Formula  Symmetry  System  Method  Remark  Result
Pd2CuAs  Fm-3m  neutral Pd-on-As antisite, 32-atom cell  GGA-PBEsol  -  near-Fermi-level density of states (DOS, window half-width ≈ 0.4 eV) 0.503 states/eV per atom
Pt3Al  P4/mbm  Mg substituting for Al, 1 in 8  GGA-PBEsol  -  near-Fermi-level density of states (DOS, window half-width ≈ 0.4 eV) 0.561 states/eV per atom
trigonal Hf1 Pd4 Se5 Te5  No. 156  -  LDA  -  near-Fermi-level density of states (DOS, window half-width ≈ 0.4 eV) 0.436 states/eV per atom
orthorhombic Co1 Pt1 Sn1 U2  No. 26  -  r²SCAN+SOC  doubtful  near-Fermi-level density of states (DOS, window half-width ≈ 0.4 eV) 1.310 states/eV per atom; largest atomic spin magnetic moment 1.964 μ_B; magnitude of the largest atomic orbital magnetic moment 1.106 μ_B
trigonal Hf1 S2 Ta1 Te2  No. 156  neutral hafnium-on-tantalum antisite defect, calculated in a cell of 24 atoms  N12  -  near-Fermi-level density of states (DOS, window half-width ≈ 0.4 eV) 0.429 states/eV per atom
trigonal C4 Hf5 N2 Ta1  No. 164  substitutional sodium impurity at the hafnium site (site 3 of 3), 1 in every 15 substituted  MS1  -  near-Fermi-level density of states (DOS, window half-width ≈ 0.4 eV) 0.182 states/eV per atom
Cu5Ge  R32  Zn substituting for Ge, 1 in 4  revTPSS  -  near-Fermi-level density of states (DOS, window half-width ≈ 0.4 eV) 0.285 states/eV per atom
monoclinic Au6 Ti1 Zr1  No. 12  substitutional hafnium impurity at the zirconium site, 1 in every 4 substituted  GGA-PBEsol  -  near-Fermi-level density of states (DOS, window half-width ≈ 0.4 eV) 0.606 states/eV per atom
cubic Ni1 Pt7  No. 225  substitutional cobalt impurity at the nickel site, 1 in every 4 substituted  GGA-PBEsol  -  near-Fermi-level density of states (DOS, window half-width ≈ 0.4 eV) 1.400 states/eV per atom; spin polarisation near the Fermi level -23.84 %; largest atomic spin magnetic moment 2.188 μ_B
cubic Hf1 Ni4 Zr1  No. 216  neutral hafnium-on-nickel antisite defect, calculated in a cell of 24 atoms  TM  -  near-Fermi-level density of states (DOS, window half-width ≈ 0.4 eV) 0.886 states/eV per atom
Y8SiAs4S3  R-3m  neutral S-on-As antisite (site 1 of 2), 32-atom cell  r²SCAN  -  near-Fermi-level density of states (DOS, window half-width ≈ 0.4 eV) 0.254 states/eV per atom
cubic Al4 Nb1 Zr1  No. 216  substitutional hafnium impurity at the zirconium site, 1 in every 4 substituted  r²SCAN+SOC  -  near-Fermi-level density of states (DOS, window half-width ≈ 0.4 eV) 0.401 states/eV per atom